DFT results

r2SCAN gives CoMnS4 [P21/c] a plasma frequency of 1.13 eV, a rms Fermi velocity of 2.05 ×10⁵ m/s, a resistivity times mean free path of 87.3 ×10⁻¹⁶ Ω m², a lowest plasma frequency of 0.94 eV, a highest plasma frequency of 1.38 eV and a resistivity times mean free path along best axis of 63.4 ×10⁻¹⁶ Ω m².
r2SCAN+rVV10 gives C22H13ClN2 [P-1] an electron density of states mass of 5.2 m_e, an effective density of conduction states at 300 K of 3e+20 per cm³, a distance to the next conduction band of 0.18 eV, a hole mass of 3.2 m_e, a hole density of states mass of 4.9 m_e and an effective density of valence states at 300 K of 2.7e+20 per cm³.
r2SCAN+rVV10 predicts that neodymium diantimonide [Cmce] has an interband ε2 (3 eV) of 14 and an interband ε2 (5 eV) of 9.7.
HSE06 gives C6H8KNO4 [C2/c] a theoretical band gap of 4.12 eV.